Simulation summary

At the HSE06 level, InAlPSb (#160) ((0001) biaxial strain, ε∥ = +2%, ε⊥ = 0) shows a computed band gap of 0.50 eV.